{"formula": "reaction Mo((CH3)3CN)(N(CH3)2)2* → Mo(N(CH3)2)2* + (CH3)3CN* on Mo(110)", "xc": "harmonic transition-state theory on RPBE//rev-vdW-DF2", "remark": "the saddle has no imaginary mode on a rigid slab", "log10 of the forward rate constant in s⁻¹ at 200 °C": 1.7, "log10 of the forward rate constant in s⁻¹ at 300 °C": 3.6, "log10 of the forward rate constant in s⁻¹ at 400 °C": 5.0, "log10(k_rev/s⁻¹) at 300 °C, per site at unit coverages": -6.7}